First-principles data

optB86b-vdW predicts that Sn4MgS5 (R-3m, no. 166) (remark: doubtful: it includes the strain energy of another functional's geometry) has a formation energy of -0.76 eV per atom.

MACE-MPA-0 (machine-learned potential) predicts that KCu3O2 (P-3m1, no. 164) (remark: without LO-TO splitting) has a highest zone-center phonon frequency of 583 cm⁻¹.

HSE06 predicts that Al5P2As3 (Cm) has a calculated band gap of 2.08 eV.

EAM (force field) gives CoNi3 (R-3m, no. 166) a volume of 11.1 Å³ per atom.

MACE-MPA-0 (machine-learned potential) gives Ge3Si6C (Cm) (+3% uniaxial strain along [001]) a lowest optical phonon at the zone centre (negative if imaginary) of 97.60 cm⁻¹.

HSE06 predicts that LuZnPO (R-3m, no. 166) ([1-100] axis strained by -2.4%, remaining dimensions unchanged) has a calculated smallest direct gap of 1.690 eV.

HSE06 gives dititanium nitride (P-3m1, no. 164) (at the lattice parameters of Hf2N) a density of states within about 0.2 eV of the Fermi level of 0.558 states/eV per atom and a mean Fermi velocity of 3.415 10⁵ m/s.

r²SCAN gives AuRhO2 (P63/mmc) a formation energy of -0.66 eV per atom.

r²SCAN predicts that NbRuNiAl (I-4m2, no. 119) (at a pressure of 2 GPa) has a volume of 13.9 Å³ per atom.

BLYP predicts that MoNi2Al (P4/mmm, no. 123) has a formation energy of -0.33 eV per atom.

HSE12s+SOC predicts that BaPtZnIn (R3m) has a calculated band gap of 0.00 eV.

r²SCAN+rVV10 gives germanium phosphide (R3m, no. 160) a density of states within about 0.2 eV of the Fermi level of 0.020 states/eV per atom.

HSE06 gives CsRbLi2HfSe4 (P2) a lowest optical phonon at the zone centre (negative if imaginary) of 19.67 cm⁻¹.

SevenNet-l3i5 (machine-learned potential) gives In3SnGe2Sb3 (R3, no. 146) a transverse speed of sound in a polycrystal of 1.345 km/s and an elastic Debye temperature of 147.3 K.

r²SCAN gives Na2Be2AsP (C2/m) a hole mass (harmonic mean over directions) of 0.381 m_e, a highest zone-centre vibration of the computed cell of 642.8 cm⁻¹ and an energy of mixing from NaBeP and NaBeAs in the P63/mmc structure of 2.682 meV/atom.

PBEsol predicts that AgCdGaSe3 (Cm, no. 8) has a calculated band gap of 0.00 eV.